compound, symmetry, case, experiment, method, calculated bandgap energy [eV]
ordered NbWSe2.5Te1.5, P3m1, -, -, rev-vdW-DF2, 0.00
MgZn6O7, Cm, +1% biaxial strain in the (001) plane, -, DFT (PBE), 0.89
Sc5AlN6, C2/m, -, -, DFT (PBE), 0.21
WReSe2Te2, P3m1, -, -, DFT-LDA, 0.00
Pb2Si, Imm2, -1.5% uniaxial strain along [100], -, r2SCAN meta-GGA, 0.00
Al4GaN5, R3m, -, -, SCAN, 3.47
GaB3N2P2, R3m, -, -, r²SCAN+rVV10, 0.86
cubic aluminum nitride, F-43m, "biaxial ε∥ = -0.8%, (110) plane", "unstrained AlN (zincblende, F-43m): band gap = 5.34 eV", GW (G₀W₀@PBE), 4.68
ordered Cd0.5Zn0.5Te, P3m1, uniaxial [11-20] strain of +0.75%, -, PBE0@PBE, 2.25
zinc-blende Si0.5Ge0.5, -, -, "Si0.5Ge0.5 (alloy, amorphous): optical gap = 1.45 eV (film, hydrogenated a-Si,Ge:H, about 50 at.% Ge, glow discharge, Tauc plot)", DFT (PBEsol), 0.55
CdIn2Se2Te2, C2, "+3% [100] uniaxial strain, lateral dimensions fixed", -, HSE06 hybrid DFT, 1.34
beta-antimony telluride, -, under 2 GPa pressure, Sb2Te3 (R-3m) at ambient pressure: band gap = 0.3 eV (300 K), PBEsol+D3(BJ), 0.00
zinc-blende GaBi, F-43m, -0.8% uniaxial strain along [001], -, r2SCAN meta-GGA, 0.00
MoSe2 (molybdenum diselenide), -, "two-dimensional (2D) nanosheet, uniaxial strain εxx = +1%, x ∥ shortest lattice vector", -, HSE03, 1.70
La2Ni2I, P-6m2, "-2.25% biaxial strain in the (11-20) plane, other dimensions held", -, SCAN, 0.00
alpha-stannous pyrophosphate, -, "(001) biaxial strain, ε∥ = +3%, ε⊥ = 0", -, DFT (PBEsol), 3.37